HfSnS₄, 2D sheet by PBE -> a-axis length 3.660 angstrom, length of lattice vector b 6.434 angstrom, average nearest-neighbor distance ⟨dNN⟩ 2.562 angstrom, separation of the outermost nuclei along the surface normal 2.927 angstrom, average distance from S to its 3 nearest neighbors 2.582 angstrom
TiMoN₂ (P6̄m2) by PBEsol -> a-axis length 2.838 angstrom, c-axis length 5.523 angstrom
TiCoGe₂Si₂ (R3m) by PBE -> a-axis length 3.717 angstrom, c-axis length 23.61 angstrom
ScTaB₄ (Pmmm), point defect P_B (site 1 of 2), 12.5% P-doped by PBEsol -> a-axis length 3.151 angstrom, length of lattice vector b 3.420 angstrom, c-axis length 5.475 angstrom, average distance from the impurity site to the 3 nearest atoms 1.943 angstrom, relative change in volume per atom 6.327 %